| crystal | space group | case | functional | result |
|---|---|---|---|---|
| rock-salt strontium oxide | - | -1.6% uniaxial strain parallel to [111] | rev-vdW-DF2 | energy difference ΔE with respect to the unstrained lattice 1.917 meV per atom; σ_uniaxial (tensile > 0) -2.155 GPa |
| ordered LiHgP0.5Sb0.5 | No. 160 | -1.5% [1-100] uniaxial strain, lateral dimensions fixed | HISS+SOC | energy difference ΔE with respect to the unstrained lattice 1.372 meV per atom; σ_uniaxial (tensile > 0) -1.413 GPa |
| MoPt2-type Pt2W | - | -1.5% uniaxial strain parallel to [100] | PET-OMAD-S (machine-learned potential) | energy difference ΔE with respect to the unstrained lattice 3.906 meV per atom; σ_uniaxial (tensile > 0) -5.854 GPa |
| NbZrSe4 | No. 119 | -0.5% uniaxial strain parallel to [001] | DFT (r2SCAN) | energy difference ΔE with respect to the unstrained lattice 0.086 meV per atom; σ_uniaxial (tensile > 0) -0.314 GPa |
| TiRb2Cl4Br2 | No. 139 | biaxially strained by +1.6% in the (001) plane | DFT (r2SCAN) | energy difference ΔE with respect to the unstrained lattice 0.914 meV per atom; average in-plane stress (tensile positive) 0.297 GPa |
| rubidium hexafluorotantalate | No. 225 | +3% uniaxial strain parallel to [111] | vdW-DF-C09 | energy difference ΔE with respect to the unstrained lattice -0.106 meV per atom; σ_uniaxial (tensile > 0) -0.019 GPa |
| rhombohedral lanthanum aluminate | - | +1% uniaxial strain parallel to [11-20] | PET-MAD-S 1.6 (machine-learned potential) | energy difference ΔE with respect to the unstrained lattice 1.005 meV per atom; σ_uniaxial (tensile > 0) 3.094 GPa |
| CrMo2W | No. 216 | biaxially strained by -1.5% in the (001) plane | DFT (PBEsol) | energy difference ΔE with respect to the unstrained lattice 12.11 meV per atom; average in-plane stress (tensile positive) -8.831 GPa |
| wurtzite BeO | P63mc | +5.4% shear strain between [0001] and [1-100] | DFT (PBEsol) | energy difference ΔE with respect to the unstrained lattice 8.579 meV per atom; shear component of the stress tensor 7.359 GPa |
| SnCoMg2 | No. 194 | -2% uniaxial strain parallel to [11-20] | SevenNet-0 (machine-learned potential) | energy difference ΔE with respect to the unstrained lattice 1.601 meV per atom; σ_uniaxial (tensile > 0) -1.402 GPa |
| trirutile-type magnesium tantalate | - | +1.6% [110] uniaxial strain, lateral dimensions fixed | MACE-MPA-0+D3(BJ) (machine-learned potential) | energy difference ΔE with respect to the unstrained lattice 3.396 meV per atom; σ_uniaxial (tensile > 0) 5.751 GPa |
| AlMn2Mo | No. 225 | biaxially strained by -1.5% in the (001) plane | MACE-MPA-0 (machine-learned potential) | energy difference ΔE with respect to the unstrained lattice 5.195 meV per atom; average in-plane stress (tensile positive) -4.277 GPa |
| In2CuAgTe4 | No. 121 | biaxially strained by -1% in the (001) plane | DFT (r2SCAN) | energy difference ΔE with respect to the unstrained lattice 1.025 meV per atom; average in-plane stress (tensile positive) -0.518 GPa |
| Ga2Na2OSe3 | No. 5 | -1% uniaxial strain parallel to [010] | PET-OMat-S (machine-learned potential) | energy difference ΔE with respect to the unstrained lattice 0.270 meV per atom; σ_uniaxial (tensile > 0) -0.368 GPa |
| AuAgBr2Cl2 | No. 2 | (001) biaxial strain, ε∥ = -4.5%, ε⊥ = 0 | r2SCAN+D3(BJ) | energy difference ΔE with respect to the unstrained lattice 16.09 meV per atom; average in-plane stress (tensile positive) -2.600 GPa |
| Nb3Ta3As3Sb2P | No. 5 | biaxially strained by -0.75% in the (001) plane | r2SCANh | energy difference ΔE with respect to the unstrained lattice 2.558 meV per atom; average in-plane stress (tensile positive) -3.039 GPa |